First-principles data

At the DFT-PBEsol level, MnNi2Si [Fm-3m] shows a density of states within about 0.2 eV of the Fermi level of 0.684 states/eV per atom, a mean Fermi velocity of 3.907 10⁵ m/s, a spin polarisation near the Fermi level of -30.67 %, an elastic constant C11 of 201.1 GPa, an elastic constant C12 of 203.1 GPa and an elastic constant C44 of 80.71 GPa. At the DFT-PBEsol level, TiV [Pmmn] shows a density of states within about 0.2 eV of the Fermi level of 1.370 states/eV per atom. At the DFT-r2SCAN level, In2GaAs2Sb [P-3m1] (-0.8% biaxial strain in the (0001) plane) shows a density of states within about 0.2 eV of the Fermi level of 0.425 states/eV per atom, an energy relative to the unstrained cell of 1.029 meV/atom and a mean in-plane stress, positive in tension of -0.905 GPa. At the MS2 level, HgSnSTe [Amm2] shows a density of states within about 0.2 eV of the Fermi level of 0.275 states/eV per atom and a mean Fermi velocity of 7.519 10⁵ m/s. According to DFT-r2SCAN, Ta3Mo3C2N [P3] has a density of states within about 0.2 eV of the Fermi level of 0.407 states/eV per atom. According to DFT-PBE, KLaTa2O6 [P4/mmm] has a density of states within about 0.2 eV of the Fermi level of 0.293 states/eV per atom. According to vdW-DF-C09, Au2Bi2PNCl2 [R3m] has a density of states within about 0.2 eV of the Fermi level of 0.301 states/eV per atom. According to DFT-r2SCAN, CoPdNiSi6 [Imm2] (-1.6% uniaxial strain along [010]) has a density of states within about 0.2 eV of the Fermi level of 0.139 states/eV per atom, an energy relative to the unstrained cell of 1.272 meV/atom and a uniaxial stress, positive in tension of -1.713 GPa. At the DFT-PBEsol level, ZrNbN2 [R-3m] shows a density of states within about 0.2 eV of the Fermi level of 0.358 states/eV per atom and a mean Fermi velocity of 8.478 10⁵ m/s. At the DFT-PBE level, ordered CuAuTe0.5Se0.5 [Amm2] shows a density of states within about 0.2 eV of the Fermi level of 0.096 states/eV per atom. According to DFT-PBEsol, Ti2CoCu [P4/mmm] (biaxially strained by -2% in the (100) plane) has a density of states within about 0.2 eV of the Fermi level of 1.336 states/eV per atom and a largest spin moment on one atom of 0.000 μB. According to DFT-PBEsol, TaCo [Pm-3m] (remark: not the ground state; doubtful) has a density of states within about 0.2 eV of the Fermi level of 1.204 states/eV per atom, a shear modulus (Hill average) of 22.71 GPa, a Young's modulus (Hill average) of 65.21 GPa, an elastic constant C11 of 170.4 GPa, an elastic constant C12 of 167.6 GPa and a Poisson's ratio (Hill average) of 0.435. At the DFT-r2SCAN level, monoclinic WP2 (at 6 GPa) shows a density of states within about 0.2 eV of the Fermi level of 0.244 states/eV per atom. According to DFT-PBE, PdCo2 [P-3m1] has a density of states within about 0.2 eV of the Fermi level of 0.879 states/eV per atom, a mean Fermi velocity of 3.707 10⁵ m/s, a spin polarisation near the Fermi level of -61.58 % and a largest spin moment on one atom of 1.851 μB. At the DFT-PBEsol level, Ni3Fe [R-3m] (biaxially strained by +1.5% in the (0001) plane) shows a density of states within about 0.2 eV of the Fermi level of 1.229 states/eV per atom, a mean Fermi velocity of 2.616 10⁵ m/s, a spin polarisation near the Fermi level of -69.38 %, a largest spin moment on one atom of 2.462 μB, an energy relative to the unstrained cell of 6.298 meV/atom and a mean in-plane stress, positive in tension of 6.162 GPa. In experiments on unstrained Fe0.25Ni0.75 (Pm-3m), the ordered moment is 3.1 μB (single crystal, for Fe, 300 K, atomically ordered, neutron scattering). According to DFT (LDA), TiTaMo6 [P4/mmm] (at 3 GPa) has a density of states within about 0.2 eV of the Fermi level of 0.578 states/eV per atom. According to DFT-PBE, SrZrCo4Ge4 [C2/m] (biaxially strained by +1.5% in the (010) plane) has a density of states within about 0.2 eV of the Fermi level of 0.645 states/eV per atom. According to optB88-vdW, Hf5Al2C3 [R-3m] (same cell size and shape as Ti5Al2C3) has a density of states within about 0.2 eV of the Fermi level of 0.271 states/eV per atom. At the r²SCAN+rVV10 level, ordered CdSnSe1.5S0.5 [I4/mmm] (at 1 GPa) shows a density of states within about 0.2 eV of the Fermi level of 0.162 states/eV per atom. According to DFT-PBE, NiRuAl6 [P-6m2] has a density of states within about 0.2 eV of the Fermi level of 0.355 states/eV per atom. At the DFT-PBE level, α-W shows a density of states within about 0.2 eV of the Fermi level of 0.459 states/eV per atom, a mean Fermi velocity of 8.012 10⁵ m/s, a shear modulus (Hill average) of 150.0 GPa, a Young's modulus (Hill average) of 386.5 GPa, an elastic constant C11 of 514.3 GPa and an elastic constant C12 of 199.3 GPa. Experimentally, W (Im-3m) has a shear modulus of 150 GPa (approximate), a Young's modulus of 411 GPa (fiber), a C11 of 523.3 GPa (single crystal, 298 K) and a C12 of 198 GPa (bcc). At the r²SCAN+rVV10 level, NbW2Ge3Si3 [I4mm] (biaxially strained by -2% in the (100) plane) shows a density of states within about 0.2 eV of the Fermi level of 0.221 states/eV per atom. According to DFT (LDA), Au2Ta2P3Cl3 [Amm2] has a density of states within about 0.2 eV of the Fermi level of 0.384 states/eV per atom. At the DFT (LDA) level, GeGa2S4 [I-4m2] shows a density of states within about 0.2 eV of the Fermi level of 0.232 states/eV per atom.